compound	system	functional	remark	O 1s core-level shift (CLS) from the mean O binding energy in the pristine film [eV]
amorphous InGaZnO4	O atom (neighbours Ga at 1.84 Å (which has 4 O), Ga at 1.93 Å (4 O), Zn at 2.11 Å (5 O), In at 2.39 Å (4 O); 2.43 Å from the defect) at an O vacancy holding one H (charge +1; as H on metal; the missing O was bonded to 3 In and 1 Ga; nearest metals In at 1.9 Å, In at 2.1 Å, Ga at 2.4 Å, In at 2.4 Å and Ga at 3.3 Å)	HSE06 ΔSCF on r2SCAN geometries	not checked against measurements; a learned potential made the glass; includes a lasting rearrangement of the glass; without the cell's charged background, about 0.2 eV higher per unit of positive charge	0.52